Calculated properties

compound, space group, case, method, remark, result
hexagonal La2O3, P-3m1, "Hf on La's site next to a vacancy of O, charge -3, spin 1, on the O site with 4 La at a mean 2.39 Å, about Cs symmetry, nucleus: O with 1 Hf at 2.04 Å and 4 La at 2.36 to 3.16 Å, 4.58 Å from the atom with the most spin, mean of 2 alike", r2SCAN on HSE06 geometries, the ground state is unsure, electric quadrupole interaction constant eQV_zz/h of O-17 -2.00 MHz; Voronoi atomic spin population ρ 0.038 electrons
β-Si3N4, -, "nitrogen monovacancy complexed with a hafnium-on-silicon substitution, charge -2, spin 1/2, on the N site with 3 Si at a mean 1.74 Å, about Cs symmetry, nucleus: Si with 4 N at 1.71 to 1.75 Å, 5.2 Å from the atom with the most spin, mean of 2 alike", r2SCAN on HSE06 geometries, the isotropic part lacks core polarization, ²⁹Si isotropic hyperfine coupling constant -5.41 MHz; b(²⁹Si) (A∥ = a + 2b) -0.47 MHz
amorphous In-Ga-Zn-O (In:Ga:Zn = 1:2:1), -, "Zn atom (bonded to 3 O; to 4 O without the defect; 1.91 Å from the defect) at an O vacancy (charge 0; the missing O was bonded to 1 In, 1 Ga and 1 Zn; nearest metals Ga at 1.7 Å, In at 1.8 Å, Zn at 1.9 Å, Ga at 3.7 Å and In at 4.0 Å)", HSE06 on r2SCAN geometries, such values missed their lab check; a learned potential made the glass, QCC C_Q for Zn-67 -38.0 MHz
dissociation of adsorbed CHCHO into adsorbed CHCO and H on Rh(100), -, -, harmonic transition-state theory on rev-vdW-DF2, this method missed its lab check on barriers, "log10 k_f(200 °C) in s⁻¹ 7.9; log10 k_f(300 °C) in s⁻¹ 8.8; log10 k_f(400 °C) in s⁻¹ 9.5; log10(k_rev/s⁻¹) at 300 °C, per site at unit coverages 5.2"
Sb_2 on bare Ge(100)-p(2×2) with tilted (buckled) dimers, -, no reaction with the surface, HSE06+D3(BJ)//r2SCAN+rVV10, the same calculation in r2SCAN+rVV10 missed its lab check, relative energy of the upright or heaped isomer with respect to the flat-lying isomer 2.84 eV
amorphous Ga-Zn-O with Ga:Zn = 1:5, -, "O atom (neighbours Ga at 1.89 Å (which has 4 O), Zn at 1.89 Å (3 O), Zn at 2.01 Å (4 O), Zn at 2.06 Å (4 O)), quenched, defect-free, sample ID 2, 1 eV broadening applied, energy calibrant: measured ZnO peak", r2SCAN with half a core hole, such values missed their lab check; a learned potential made the glass, O K-edge absorption onset at a cross section of 0.25 Mb 532.37 eV; centre of gravity of the oxygen K-edge X-ray absorption spectrum over 528–548 eV 539.32 eV; O K-edge XANES peak energy (peak 1 of 3) 535.2 eV; hν at the 2nd of 3 O K-edge absorption maxima 538.0 eV; energy of the 3rd of 3 absorption maxima at the oxygen K edge 543.0 eV
Si, "Fd-3m, #227", "interstitial beryllium atom at a 90° Shockley partial dislocation, Burgers vector 1/6⟨112⟩, line along ⟨110⟩, glide plane (111), core structure: glide set, with the single-period reconstruction, one defect per 15.4 Å of line", r2SCAN meta-GGA, "this method missed its lab check; the clean core has a lower form, which was corrected for", "dislocation binding energy with the Fermi level at the middle of the band gap, positive if attractive, defect charge +1 in the bulk and 0 at the dislocation core 1.02 eV; defect–dislocation interaction energy at defect charge q = +2, with attraction counted as positive 0.56 eV; defect–dislocation interaction energy at defect charge q = +1, with attraction counted as positive 0.72 eV; defect–dislocation interaction energy at defect charge q = 0, with attraction counted as positive 1.18 eV"
GaP (space group F-43m) doped with 3.9×10²⁰ cm⁻³ Ge occupying 1.56% of the P sublattice, -, "periodic dopants in charge state q = 0, undoped lattice parameters from r2SCAN, w/o SOC", r2SCAN meta-GGA, "not checked against measurements; the mass is rough, as the band is strongly mixed", "relative band velocity at E_F (doped/undoped, with the dopant-array band-folding correction) 0.88"
PtAl2, Fm-3m, Hf on Pt's site, r2SCAN meta-GGA, not checked against measurements, solution energy of Hf relative to bulk Hf and bulk Pt 4.89 eV
"α-Al2O3(1-102) (hydroxylated, terminal OH 4.1/nm², bridging OH 4.1/nm²)", -, "ordered monolayer of the silanetriol C10H7F17O3Si (O-H* + R-Si(OH)3 → O-Si(OH)2R* + H2O, R = 1H,1H,2H,2H-perfluorodecyl), 2.74 molecules/nm², 2 per cell", optB88-vdW on rev-vdW-DF2 geometries, not checked against measurements; the silanes aren't cross-linked, SAM formation energy per molecule vs the unfunctionalized surface and gas-phase precursor (negative if exothermic) -3.03 eV
reaction of Si(NH2)2(OH)-NH2 (Si3N4 cluster model) with two HF in water to break the Si–N bond, -, "microsolvated by 3 additional H2O, c(preassociated etchant) = 1 mol/L, associative path", r2SCAN-D4/SMD//B3LYP-D4, this method missed its lab check, "G_rel of the reactant complex (RC) at 25 °C, with the infinitely separated reactants set to zero -21.1 kJ/mol; free energy of the Si–F bond-forming transition state TS1 relative to the isolated reactants at 25 °C -5.3 kJ/mol; G(first intermediate, adduct) − G(separated reactants) at 25 °C -60.4 kJ/mol; ΔG of TS2 vs. separated reactants (H transfer, 25 °C) -54.8 kJ/mol; ΔG of the second intermediate vs. separated reactants (adduct, 25 °C) -103.1 kJ/mol; relative Gibbs energy of TS3 (Si-N scission, 25 °C, separated reactants = 0) -56.9 kJ/mol"
amorphous In-Zn-O with In:Zn = 1:3, -, "Zn atom (bonded to 4 O; 3.97 Å from the defect) at interstitial H (charge -1; as H on metal; nearest metals Zn at 1.7 Å, In at 1.9 Å, Zn at 2.2 Å, In at 2.5 Å and Zn at 2.9 Å)", r2SCAN meta-GGA, such values missed their lab check; a learned potential made the glass; usually not the lowest form at this charge, QCC C_Q for Zn-67 26.0 MHz; EFG asymmetry parameter η 0.34
uncovered (110) face of molybdenum, -, "band of the rock of CH3 bonded to Ga and Mo (the higher in wavenumber of 2 such; one mode per cell) at the reacting site after the step GaMe3 → GaMe2* + Me*, lateral cell size 1.1 nm²", GGA-PBEsol, not checked against measurements; the product may have lower forms, IR intensity per cell with the field normal to the surface 0.0 km/mol
gaseous V(OH)2, -, name: dihydroxovanadium, G0W0@ωB97X-D3(BJ)//ωB97X-D3(BJ), not checked against measurements, "ionization energy of occupied level 7, counted from the highest, degenerate levels grouped 29.9 eV"
SiH3CH3* → SiH2CH3* + H* step on Si-terminated NbSi2(10-12) at a N(CH3)2 precoverage of 3.9 nm⁻², -, simulation cell of 1.53 nm² in the surface plane, harmonic transition-state theory on optB88-vdW//rev-vdW-DF2, "the same calculation in rev-vdW-DF2 missed its lab check on clean surfaces' barriers; the surface itself rearranges; the layer rearranges into a higher form than its reference, and a lower one may exist", "log10(k_rev/s⁻¹) at 300 °C, per site at unit coverages 6.1"
MgZn3Se4, "P-43m, #215", "phosphorus interstitial, ordered alloy", G0W0 from r2SCAN + r2SCAN relaxation energies, a lower state may be missing; the host's gap may be too narrow; not converged with the cell's size; not checked against measurements, donor level (+/0) above E_v 1.84 eV; acceptor level (0/−) above E_v 1.92 eV